Hf2Pd3Zn6Zr (Imm2, No. 44)
functional: PET-MAD-S 1.6 (machine-learned potential)
remark: without LO-TO splitting
highest optical phonon frequency at Γ: 219 1/cm

In5N4 (R-3m, No. 166), keeping the Sc5N4 lattice
functional: r2SCAN+D3(BJ)
remark: without LO-TO splitting
highest optical phonon frequency at Γ: 613 1/cm

Sn2Ge7Si3 (P3m1), +4.5% shear strain between [1-100] and [11-20]
functional: PET-OMat-S (machine-learned potential)
remark: without LO-TO splitting
highest optical phonon frequency at Γ: 428 1/cm

Pb2Se3Te2Zn3 (R3m, No. 160), keeping the Cd2Zn3Se3Te2 lattice
functional: r²SCAN
remark: without LO-TO splitting
highest optical phonon frequency at Γ: 250 1/cm

CuPd2V (P4/mmm, No. 123)
functional: SevenNet-l3i5 (machine-learned potential)
remark: without LO-TO splitting
highest optical phonon frequency at Γ: 270 1/cm

HfRu2As2 (I4/mmm), on the lattice of HfRu2P2
functional: PET-MAD-S 1.6 (machine-learned potential)
remark: without LO-TO splitting
highest optical phonon frequency at Γ: 448 1/cm

CGe2Si3 (I-4m2, No. 119)
functional: HSE12s
remark: without LO-TO splitting
highest optical phonon frequency at Γ: 616 1/cm

CsCl-type AlIr
functional: GGA-PBEsol
remark: without LO-TO splitting
highest optical phonon frequency at Γ: 292 1/cm